- B5PAsSb3 [R3m], -1.5% biaxial strain parallel to (10-10): CHGNet 0.3.0 (machine-learned potential) strain energy 3.186 meV atom⁻¹, avg. in-plane stress (+ = tension) -2.112 GPa
- 1T-SnS2, under +2.25% shear between [0001] and [11-20]: LDA (remark: doubtful: it relaxed to a cell whose proportions differ from the given one's by over 8%) strain energy 0.571 meV atom⁻¹, σ_shear 0.356 GPa
- InBSb2 [P-4m2], -1% [100] uniaxial strain: PET-OMat-S (machine-learned potential) strain energy 0.326 meV atom⁻¹, axial stress under uniaxial loading (tensile positive) -0.383 GPa
- chalcopyrite MgGeP2, -2% biaxial strain parallel to (100): LDA strain energy 5.520 meV atom⁻¹, avg. in-plane stress (+ = tension) -2.073 GPa
- ZnCdMgO3 [P-3m1], uniaxial [0001] strain of -3%, laterally clamped: MACE-MPA-0 (machine-learned potential) strain energy 8.487 meV atom⁻¹, axial stress under uniaxial loading (tensile positive) -8.283 GPa
- CdMgSSe [R3m], (0001)-plane biaxial strain: -2.25%, cell clamped out of plane: PET-OMAD-S (machine-learned potential) strain energy 10.03 meV atom⁻¹, avg. in-plane stress (+ = tension) -2.950 GPa
- PbZnP2 [I-42d], +3% biaxial strain parallel to (001): LDA strain energy 12.73 meV atom⁻¹, avg. in-plane stress (+ = tension) 2.887 GPa
- NiMn2Cr [P4/mmm], +0.75% [100] uniaxial strain: MEAM (force field) strain energy -0.067 meV atom⁻¹, axial stress under uniaxial loading (tensile positive) -0.246 GPa
- CaO, uniaxial [110] strain of +3%, laterally clamped: PET-OMat-S+D3(BJ) (machine-learned potential) strain energy 7.891 meV atom⁻¹, axial stress under uniaxial loading (tensile positive) 6.023 GPa
- SnPb2STe2 [P3m1], -0.8% biaxial strain parallel to (0001): PET-OMat-S (machine-learned potential) strain energy 0.697 meV atom⁻¹, avg. in-plane stress (+ = tension) -0.431 GPa
- TaAs [I41md], +1.5% [001] uniaxial strain: r²SCAN+SOC strain energy 2.241 meV atom⁻¹, axial stress under uniaxial loading (tensile positive) 2.770 GPa
- PbCs2Br4 [C2/m], -1% biaxial strain parallel to (010): r²SCAN strain energy 0.707 meV atom⁻¹, avg. in-plane stress (+ = tension) -0.282 GPa